According to PBEsol, a (001)-oriented film of In (indium) (ca. 7 Å thick) has a density of states within about 0.2 eV of the Fermi energy of 0.556 states/eV per atom.
At the LDA level, the (110) facet of ZnMnS<sub>2</sub> (#123) (t<sub>film</sub> = 4.9 Å) shows a density of states within about 0.2 eV of the Fermi energy of 0.347 states/eV per atom, a spin polarization ratio near the Fermi energy of -29.63 % and a largest on-site spin moment of 3.826 μB.
At the r2SCAN+SOC level, the (11-20) facet of WSiC<sub>2</sub> (#186) (t<sub>film</sub> = 7.7 Å) shows a density of states within about 0.2 eV of the Fermi energy of 0.413 states/eV per atom.
According to r2SCAN, the (010) facet of CaSb<sub>2</sub> (calcium diantimonide) (#11) (t<sub>film</sub> = 8.6 Å) (remark: doubtful) has a density of states within about 0.2 eV of the Fermi energy of 0.449 states/eV per atom.
According to PBE, a (001) film of Ru (about 9 Å thick, with Ni for the outermost Ru) has a density of states within about 0.2 eV of the Fermi energy of 1.285 states/eV per atom.
At the r2SCAN level, the (110) facet of L10 FeNi (#123) (t<sub>film</sub> = 7.0 Å) shows a density of states within about 0.2 eV of the Fermi energy of 0.896 states/eV per atom, a spin polarization ratio near the Fermi energy of -70.24 % and a largest on-site spin moment of 3.152 μB.
At the PBE level, Co<sub>3</sub>Si (#194) shows a density of states within about 0.2 eV of the Fermi energy of 1.118 states/eV per atom.
According to rev-vdW-DF2, a free-standing 2D crystal of SnSTe (#156) (3 monolayers) has a density of states within about 0.2 eV of the Fermi energy of 0.400 states/eV per atom.
At the PBEsol level, the (100) surface of WMoN2 (Pmm2) (12.8 Å film) shows a density of states within about 0.2 eV of the Fermi energy of 0.553 states/eV per atom.
At the PBEsol level, Pd<sub>2</sub>SrAs<sub>2</sub> (#129) shows a density of states within about 0.2 eV of the Fermi energy of 0.487 states/eV per atom.
At the LDA level, the (100) surface of CaZn2Si2 (Imm2) (8.2 Å film) shows a density of states within about 0.2 eV of the Fermi energy of 0.370 states/eV per atom.
At the PBEsol level, a (001) film of AuGa (about 13 Å thick, with Sn for the outermost Ga) shows a density of states within about 0.2 eV of the Fermi energy of 0.428 states/eV per atom.
According to r2SCAN, the (010) facet of NbTa<sub>2</sub>N<sub>3</sub> (#44) (t<sub>film</sub> = 4.5 Å) has a density of states within about 0.2 eV of the Fermi energy of 0.575 states/eV per atom.
According to RPBE, a (11-20)-oriented film of Al (aluminum) (~10 Å thick, outermost Al replaced by Sc) has a density of states within about 0.2 eV of the Fermi energy of 0.934 states/eV per atom.
At the PBE level, a (001) film of NiSi (about 8 Å thick, with Pt for the outermost Ni) shows a density of states within about 0.2 eV of the Fermi energy of 0.368 states/eV per atom.
According to PBEsol, ordered PtGe<sub>0.5</sub>Si<sub>0.5</sub> (#26) has a density of states within about 0.2 eV of the Fermi energy of 0.244 states/eV per atom.
According to PBE, the (001) facet of PdTiSi<sub>2</sub> (#11) (t<sub>film</sub> = 13.7 Å) has a density of states within about 0.2 eV of the Fermi energy of 0.559 states/eV per atom.
According to PBE+D3(BJ), a free-standing 2D crystal of ordered PtS<sub>0.5</sub>Se<sub>1.5</sub> (#12) (2 monolayers) (remark: doubtful) has a density of states within about 0.2 eV of the Fermi energy of 0.150 states/eV per atom.
According to PBEsol, TiHf<sub>2</sub>N<sub>3</sub> (#164) has a density of states within about 0.2 eV of the Fermi energy of 0.336 states/eV per atom.
According to PBEsol, the (0001) surface of 4H-Ag (P63/mmc) (4.8 Å film) (remark: doubtful) has a density of states within about 0.2 eV of the Fermi energy of 0.297 states/eV per atom.
At the PBEsol level, EuS (europium(II) sulfide) (#225) (remark: doubtful) shows a density of states within about 0.2 eV of the Fermi energy of 0.804 states/eV per atom and a spin polarization ratio near the Fermi energy of 81.65 %.
According to PBE, the (110) facet of TiGeSi (#22) (t<sub>film</sub> = 6.3 Å) has a density of states within about 0.2 eV of the Fermi energy of 0.463 states/eV per atom.
According to PBEsol, the (100) facet of ThCr2Si2-type Pd<sub>2</sub>BaAs<sub>2</sub> (t<sub>film</sub> = 8.9 Å) has a density of states within about 0.2 eV of the Fermi energy of 0.412 states/eV per atom.
At the PBEsol level, the (110) facet of Heusler InCu<sub>2</sub>La (t<sub>film</sub> = 4.8 Å) shows a density of states within about 0.2 eV of the Fermi energy of 0.661 states/eV per atom.
According to PBE, a (110) film of TaC (about 8 Å thick) has a density of states within about 0.2 eV of the Fermi energy of 0.335 states/eV per atom.
At the r2SCAN level, a free-standing 2D crystal of LaTbTe<sub>6</sub> (#38) (1-layer slab) (remark: not the ground state; doubtful) shows a density of states within about 0.2 eV of the Fermi energy of 0.267 states/eV per atom and a spin polarization ratio near the Fermi energy of -22.35 %.
According to optB88-vdW, the (001) surface of RhSn (P213) (10.3 Å film) has a density of states within about 0.2 eV of the Fermi energy of 0.531 states/eV per atom.
According to LDA, a free-standing 2D crystal of 1T-titanium diselenide (#164) (3 monolayers) has a density of states within about 0.2 eV of the Fermi energy of 0.308 states/eV per atom.
According to PBEsol, the (110) surface of WMoSi4 (Imma) (7.8 Å film) has a density of states within about 0.2 eV of the Fermi energy of 0.438 states/eV per atom.
According to LDA, SnSeTe (#156) has a density of states within about 0.2 eV of the Fermi energy of 0.527 states/eV per atom and a mean magnitude of the group velocity on the Fermi surface of 7.482 10⁵ m/s.
According to PBE+D3(BJ), a free-standing 2D crystal of NbSSe (#156) (4 monolayers) has a density of states within about 0.2 eV of the Fermi energy of 0.585 states/eV per atom.
According to optB88-vdW, a free-standing 2D crystal of Mo<sub>2</sub>TaS<sub>5</sub>Se (#8) (2 monolayers) has a density of states within about 0.2 eV of the Fermi energy of 0.359 states/eV per atom.